DFT results

crystal; symmetry; case; functional; result; lab value
CdMg2ZnO4; Pm; +2.25% shear strain between [010] and [001]; HSE06@PBE; calculated direct band gap 2.962 eV; -
V3FeSi4; R3, rhombohedral; -; PBEsol; V/N 12 Å³ per atom; -
K2AuAs; Cmcm, orthorhombic; -2% equibiaxial strain in (001); PBEsol; electron effective mass m* 0.29 m_e; -
Heusler Co2MnGa; Fm-3m; -; TPSS; "mean density of states in a window of roughly ±0.2 eV centred on E_F 0.535 states/eV per atom; Fermi velocity averaged over the Fermi surface 2.144 10⁵ m/s; near-E_F spin polarization 71.62 %; highest spin magnetic moment among all atomic sites 2.654 μB"; ordered moment = 3 μB (L21, for Mn)